Al(N(CH3)2)F adsorbed on Al/Rh-terminated RhAl(110) was studied in RPBE//rev-vdW-DF2 (remark: the same calculation in rev-vdW-DF2 missed its lab check), where its formation energy relative to Al(s), CH4(g), NH3(g), HF(g) and H2(g) equals -0.54 eV.
cyclo-CH2CHCHCHCHCH_ads at the Ni(111) surface was studied in rev-vdW-DF2 (remark: this method missed its lab check), where its ΔE_form (ref. CH4(g) and H2(g)) equals 4.74 eV.